Computed values

Task: estimate the r2SCAN ΔSCF on r2SCAN+rVV10 geometries result for a Cl atom (bonded to Si of the surface) of reacted BCl3 (split into BCl2 (on N) and Cl (on Si)) on bare β-Si3N4(10-10) (coverage 0.76 per nm²) (remark: not checked against measurements; other products may be lower).
Answer: core-level Cl 2p3/2 binding-energy shift (relative to Cl bonded to B in gaseous BCl3) -1.59 eV, initial-state part of the Cl 2p3/2 shift (relative to Cl bonded to B in gaseous BCl3) -0.29 eV and final-state (screening) part of the Cl 2p3/2 shift (relative to Cl bonded to B in gaseous BCl3) -1.30 eV

Task: estimate the PBEsol ΔSCF on r2SCAN+rVV10 geometries result for a Cl atom (bonded to Nb, and to Hf of the surface; Cl-Nb 2.58 Å, Cl-surface Hf 2.81 Å) of intact adsorbed NbCl5 on HfO2(-111) (monoclinic, hydroxylated, 2.3 terminal OH nm⁻² + 2.3 bridging OH nm⁻²) (coverage 0.76 per nm²) (remark: not checked against measurements; a bond of the surface opens).
Answer: core-level Cl 2p3/2 binding-energy shift (relative to Cl bonded to Nb in gaseous NbCl5, a mean over 5 such atoms) -2.17 eV

Task: estimate the r2SCAN ΔSCF on r2SCAN+rVV10 geometries result for a Cl atom (in ClF2; bonded to 2 F, and to O of the surface) of reacted ClF3 (split into ClF2 (on O) and F (on Ti)) on bare (101) surface of anatase TiO2 (coverage 0.86 per nm²) (remark: not checked against measurements; other products may be lower; less sure, as electrons probably drifted into a level that the hole pulls down).
Answer: core-level Cl 2p3/2 binding-energy shift (relative to Cl bonded to 3 F in gaseous ClF3) -3.13 eV and final-state (screening) part of the Cl 2p3/2 shift (relative to Cl bonded to 3 F in gaseous ClF3) -2.64 eV

Task: estimate the PBEsol ΔSCF on r2SCAN+rVV10 geometries result for a Cl atom (in AlCl2; bonded to Al) of the adsorbed product of the step AlCl3 → AlCl2* + Cl* on bare Pt(111) (coverage 0.94 per nm²) (remark: not checked against measurements; the program warned about the relaxation's electronic state; the product may have lower forms).
Answer: core-level Cl 2p3/2 binding-energy shift (relative to Cl bonded to Al in gaseous AlCl3, after adding the adsorbate-free surface's work function) -2.40 eV

Task: estimate the HSE06 ΔSCF on r2SCAN+rVV10 geometries result for a Cl atom (in AlCl2; bonded to Al; one of 2 alike) of reacted AlCl3 (split into AlCl2 (on O) and CH3Cl (with CH3 from the slab, with no bond to the surface)) on α-cristobalite SiO2(101) with a surface OCH3 density of 4.9 nm⁻² (coverage 0.61 per nm²) (remark: not checked against measurements; other products may be lower).
Answer: core-level Cl 2p3/2 binding-energy shift (relative to Cl bonded to Al in gaseous AlCl3) -2.83 eV

Task: estimate the r2SCAN ΔSCF on r2SCAN+rVV10 geometries result for a Cl atom (bonded to Nb, and to 2 Ru of the surface) of intact adsorbed NbCl5 on (0001) face of ruthenium with 25% of its hcp hollows filled by oxygen in a 2×2 superstructure (coverage 0.99 per nm²) (remark: not checked against measurements).
Answer: core-level Cl 2p3/2 binding-energy shift (relative to Cl bonded to Nb in gaseous NbCl5, a mean over 5 such atoms, after adding the adsorbate-free surface's work function) -1.90 eV, initial-state part of the Cl 2p3/2 shift (relative to Cl bonded to Nb in gaseous NbCl5, a mean over 5 such atoms, after adding the adsorbate-free surface's work function) 0.65 eV and final-state (screening) part of the Cl 2p3/2 shift (relative to Cl bonded to Nb in gaseous NbCl5, a mean over 5 such atoms, after adding the adsorbate-free surface's work function) -2.55 eV

Q: What does HSE06 ΔSCF on r2SCAN+rVV10 geometries give for a Cl atom (bonded to Cl, and to Zr of the surface) of intact adsorbed Cl2 on bare (-111) surface of monoclinic ZrO2 (coverage 0.75 per nm²) (remark: not checked against measurements; at best metastable, as a reacted form is lower; less sure, as electrons probably drifted into a level that the hole pulls down)?
A: The core-level Cl 2p3/2 binding-energy shift (relative to Cl bonded to Cl in gaseous Cl2) is -1.42 eV.

Q: What does r2SCAN ΔSCF on r2SCAN+rVV10 geometries give for a Cl atom (bonded to Si of the surface; one of 2 alike) of reacted WCl5 (split into Cl3W (on Si) and 2 × Cl (on Si)) on clean Si(100)-p(2×2) surface with asymmetric dimers (coverage 0.85 per nm²) (remark: not checked against measurements; other products may be lower)?
A: The core-level Cl 2p3/2 binding-energy shift (relative to Cl bonded to H in gaseous HCl) is -3.33 eV, the initial-state part of the Cl 2p3/2 shift (relative to Cl bonded to H in gaseous HCl) is -0.10 eV and the final-state (screening) part of the Cl 2p3/2 shift (relative to Cl bonded to H in gaseous HCl) is -3.23 eV.

Task: estimate the HSE06 ΔSCF on r2SCAN+rVV10 geometries result for a Cl atom (in Cl5Si2; bonded to Si; one of 5 alike) of the adsorbed product of the step Si-H* + Si2Cl6 → Si-Si(SiCl3)Cl2* + HCl (SiCl3 = trichlorosilyl) on Si0.5Ge0.5(100)-2×1 with 1 ML of H (one on every dimer atom) (coverage 0.82 per nm²) (remark: not checked against measurements; one random arrangement of the alloy; the product may have lower forms).
Answer: core-level Cl 2p3/2 binding-energy shift (relative to Cl bonded to Si in gaseous Si2Cl6) -1.56 eV

Task: estimate the PBEsol ΔSCF on r2SCAN+rVV10 geometries result for a Cl atom (bonded to Nb, and to Ir of the surface; one of 4 alike) of intact adsorbed NbCl5 on clean (111) surface of iridium (coverage 0.98 per nm²) (remark: not checked against measurements).
Answer: core-level Cl 2p3/2 binding-energy shift (relative to Cl bonded to Nb in gaseous NbCl5, a mean over 5 such atoms, after adding the adsorbate-free surface's work function) -1.95 eV

Task: estimate the RPBE ΔSCF on r2SCAN+rVV10 geometries result for a Cl atom (bonded to Al; Cl-Al 2.08 Å) of intact adsorbed Al2Cl6 on bare Cu(111) (coverage 1.14 per nm²) (remark: not checked against measurements; partly dissociated, with a bond stretched by over 18%; at best metastable, as a reacted form is lower; the hole is probably overscreened in this small cell; a charge-transfer final state, so the main line may lie higher).
Answer: core-level Cl 2p3/2 binding-energy shift (relative to Cl bonded to Al in gaseous Al2Cl6, after adding the adsorbate-free surface's work function) -2.07 eV

Q: What does HSE06 ΔSCF on r2SCAN+rVV10 geometries give for a Cl atom (in AlCl2; bonded to Al; one of 2 alike) of the adsorbed product of the step O-H* + AlCl3 → O-AlCl2* + HCl on hydroxylated wurtzite ZnO(10-10) with 3.0 terminal OH, 3.0 bridging OH and 3.0 H2O per nm² (coverage 0.75 per nm²) (remark: not checked against measurements; the product may have lower forms)?
A: The core-level Cl 2p3/2 binding-energy shift (relative to Cl bonded to Al in gaseous AlCl3) is -2.76 eV.

Task: estimate the RPBE ΔSCF on r2SCAN+rVV10 geometries result for a Cl atom (bonded to Ta, and to 2 Co of the surface; one of 2 alike) of intact adsorbed TaCl5 on bare Co(0001) (coverage 1.19 per nm²) (remark: not checked against measurements).
Answer: core-level Cl 2p3/2 binding-energy shift (relative to Cl bonded to Ta in gaseous TaCl5, a mean over 5 such atoms, after adding the adsorbate-free surface's work function) -2.17 eV